At the HSE06 level, BaSrBeAs2 (barium strontium beryllium arsenide) in Cm shows an energy of mixing from Sr2BeAs2 and Ba2BeAs2 in the Cmc21 structure of 9.686 meV/atom.